{"compound": "Ni₂Mn₃O₈", "space_group": "C2/m, #12", "method": "r2SCAN+U+rVV10", "bulk elastic modulus [GPa]": 161}
{"compound": "Sr₇Co₆O₁₉", "space_group": "P2/c, #13", "method": "r2SCAN meta-GGA", "bulk elastic modulus [GPa]": 117}
{"compound": "GaSiSe", "space_group": "R3̄m, #166", "method": "r2SCAN+D4", "bulk elastic modulus [GPa]": 39}
{"compound": "Mg₂ZrCu", "space_group": "I4/mmm, #139", "method": "r2SCAN meta-GGA", "bulk elastic modulus [GPa]": 72}
{"compound": "RuZn₁₆Sn₁₅Sb₁₆As₁₆", "space_group": "P1, #1", "method": "r2SCAN+rVV10", "bulk elastic modulus [GPa]": 58}
{"compound": "K2NdBr5", "space_group": "Pnma", "method": "r2SCAN+rVV10", "bulk elastic modulus [GPa]": 21}
{"compound": "Ca₃MoO₆", "space_group": "R3, #146", "method": "r2SCAN meta-GGA", "bulk elastic modulus [GPa]": 116}
{"compound": "PdZnIn", "space_group": "Pnma, #62", "method": "r2SCAN+rVV10", "bulk elastic modulus [GPa]": 113}
{"compound": "Hf₂ZrB₆", "space_group": "P6/mmm, #191", "method": "r2SCAN meta-GGA", "bulk elastic modulus [GPa]": 252}
{"compound": "Zr₄VO₈", "space_group": "C2, #5", "method": "r2SCAN+U+rVV10", "bulk elastic modulus [GPa]": 118}
{"compound": "Mg₂MnNb₂O₈", "space_group": "C2/c, #15", "method": "r2SCAN+U", "bulk elastic modulus [GPa]": 143}
{"compound": "Sr6CdSn(BO3)6", "space_group": "R-3", "method": "r2SCAN meta-GGA", "bulk elastic modulus [GPa]": 85}